[HSE06] AgK3Se2 (R-3c): calculated least direct gap = 3.15 eV
[r2SCAN] MoScBiO6 (Pca2_1): largest longitudinal piezoelectric stress coefficient = 1.30 C/m², largest longitudinal piezoelectric strain coefficient = 10.8 pC/N, largest longitudinal piezoelectric voltage coefficient = 52.6 mV m/N, largest piezoelectric shear coefficient = 24.2 pC/N, hydrostatic piezoelectric coefficient = 5.8 pC/N, largest coupling of a longitudinal thickness vibration = 5.4 %
[linear response in PBEsol] In2TaTi3C2 (P3m1): electron-phonon coupling λ = 0.19
[r²SCAN+rVV10] Ga2Rh3Y (P6/mmm): formation energy = -0.82 eV per atom
[r2SCAN] PaLaO4 (R-3m): energy above competing phases = -139 meV/atom
[r²SCAN+rVV10] PdCaSb (Pnma): spin polarisation of the current, negative for the minority spin = 0.0 %, root-mean-square Fermi velocity = 5.28 10⁵ m/s, lowest plasma frequency of any direction = 3.09 eV, resistivity times mean free path = 18.7 10⁻¹⁶ Ω m², resistivity times mean free path, along the best axis = 12.1 10⁻¹⁶ Ω m², resistivity times mean free path, along the worst axis = 27.2 10⁻¹⁶ Ω m²
[r2SCAN] La2CCl (R-3m): resistivity at 300 K = 47.0 μΩ cm
[r²SCAN+rVV10] MgTe (magnesium telluride) (P6_3/mmc): formation energy = -0.94 eV per atom [experiment: MgTe (wurtzite, P63mc): formation enthalpy = -209.3 kJ/mol (298 K)]
[PBEsol with the coupling to phonons] PdH (palladium hydride) (P4_2/mmc): Sommerfeld coefficient γ = 1.86 mJ/(mol K²)
[the Bethe-Salpeter equation (on r²SCAN's bands)] Ba4KB3P6 (Im-3m), gap: G0W0: binding energy of the lowest singlet exciton by the Bethe-Salpeter equation = 0.208 eV, separation of the first bright exciton from the lowest singlet = 38 meV
[r²SCAN+rVV10] SnBrF (Aem2): volume = 22.9 Å³ per atom
[r2SCAN] Ag5PSe4Cl2 (Amm2): electronic permittivity by r2SCAN = 6.84
[r2SCAN] LaRuSi (P4/nmm): density = 6.86 g/cm³, energy above competing phases = -37 meV/atom, states at Fermi level = 0.72 per eV per atom
[HSE06, intrinsic part, bands filled at 300 K] AuLuSi (P-6m2): spin Hall conductivity in HSE06 = 39 ħ/e S/cm, spin Hall conductivity in HSE06 with the spin along its own flow = 22 ħ/e S/cm
[r2SCAN] BePd2Ca2 (Immm): root-mean-square Fermi velocity = 6.63 10⁵ m/s
[r2SCAN] Al2Ir3Ac (P6/mmm): net magnetic moment = 0.00 μB per atom
[LDA] PbHgNa2 (F-43m): calculated band gap = 0.00 eV
[HSE06] CdCsSb (P6_3/mmc): calculated band gap = 0.66 eV
[r2SCAN] V2ZrH3 (R-3): calculated band gap = 0.00 eV
[r²SCAN+rVV10] Cs2GeV2O8 (P-3): net magnetic moment = 0.00 μB per atom
[r2SCAN] Nb3KS6 (P-3m1), wavelength: 555, thickness: 200: least plasma energy over polarisations = 0.03 eV, ratio of the second-greatest to the greatest of the three principal plasma energies = 1, reflectance at 555 nm = 22 %, plasmonic quality −ε1/ε2 at 555 nm = 0.00, lightness L* = 54, redness a* = -1
[r²SCAN+rVV10 with independent particles and HSE06's gap, at 589 nm] ScHgKS3 (P2_1/m), gap: HSE06, wavelength: 589, thickness: 500: refractive index at 589 nm, if that lies below the direct gap = 2.47, birefringence at 589 nm, if that lies below the direct gap = 0.565
[r²SCAN+rVV10] Mg2BeCl6 (C2): net magnetic moment = 0.00 μB per atom
[r²SCAN+rVV10] KGeH3 (potassium germyl) (Cm): volume = 17.5 Å³ per atom